Simulation summary

r2SCAN ΔSCF on r2SCAN+rVV10 geometries run on bare Ir(111) slab, surface Ir atom (bonded to 9 Ir, and to Zr of the adsorbate; level with the adsorbate-free surface's top heavy atom) beside intact adsorbed ZrCl4, coverage 0.98 per nm² (remark: its lab check passed, but had no case like this) finished: EB(Ir 4f7/2) (EF = 0, calibrated to one experimental line) = 60.43 eV, Ir 4f7/2 binding energy shift relative to the substrate peak = -0.38 eV, initial-state component of the Ir 4f7/2 binding energy shift with respect to the substrate line = -0.57 eV, Ir 4f7/2 final-state shift vs. the substrate line = 0.19 eV